Calculated properties

With HSE06, we obtain for a neutral Ag antisite on the Rh site in RhAg$_{7}$ in No. 225 (32-atom host supercell) a density of states within about 0.4 eV of the Fermi energy of 0.250 states/eV per atom.